DFT results

## OH-terminated amorphous SiO2 (4.1 OH nm⁻²), reaction O-H* + SiH3(NiPr2) → O-SiH2(NiPr2)* + H2 (first ligand exchange), in-plane supercell area of 1.45 nm²
r2SCAN+rVV10 results
remark: one patch of a glass that a learned potential made
ZPE correction to the activation energy relative to the adsorbed state: -0.08 eV
zero-point energy correction to the transition-state energy relative to the separated reactants: -0.06 eV
zero-point energy correction to the adsorption energy before reaction: 0.02 eV
ZPE contribution to ΔE_rxn (separated products relative to separated reactants): -0.18 eV

## H-terminated Si0.5Ge0.5(001)-(2×1) apart from the reaction site, pseudomorphically strained to Si (−2.0%), reaction Cl* + H* → HCl(g) (recombinative desorption) at the two atoms of one dimer (Ge-Cl and Ge-H), A = 2.36 nm² per surface cell
r2SCAN+rVV10 results
remark: one random arrangement of the alloy
change in activation barrier due to zero-point energy: -0.06 eV
zero-point correction to ΔE_rxn, to the separated products: -0.06 eV

## 2×1-reconstructed Si(001) with all other surface sites terminated by Cl, reaction Si3H8(g) → Si2H5* + SiH3* (dissociative adsorption) at the two atoms of one dimer (bare Si and bare Si), in-plane supercell area of 2.36 nm²
r2SCAN+rVV10 results
ZPE correction to the activation energy relative to the adsorbed state: 0.03 eV
zero-point energy correction to the transition-state energy relative to the separated reactants: 0.05 eV
zero-point energy correction to the adsorption energy before reaction: 0.03 eV
zero-point correction to the reaction energy (from the separated reactants to the product): 0.08 eV

## otherwise H-covered Ge(110), reaction GeH3C4H9(g) → GeH2C4H9* + H* (dissociative adsorption) at two bonded surface atoms (bare Ge and bare Ge), 1.36 nm² cell
r2SCAN+rVV10 results
ZPE correction to the activation barrier, relative to the adsorbed state: -0.05 eV
zero-point energy correction to the transition-state energy relative to the separated reactants: -0.06 eV
zero-point energy correction to the adsorption energy before reaction: -0.01 eV
ZPE correction to the reaction energy, separated reactants → product: 0.02 eV

## clean Si(001)-2x1, one subsurface C just under the site, reaction PH3(g) → PH2* + H* (dissociative adsorption) at the two atoms of one dimer (bare Si and bare Si), A = 2.36 nm² per surface cell
r2SCAN+rVV10 results
remark: the adsorbed state is at another site
ZPE correction to the activation barrier, relative to the adsorbed state: -0.07 eV
zero-point energy correction to the adsorption energy before reaction: 0.08 eV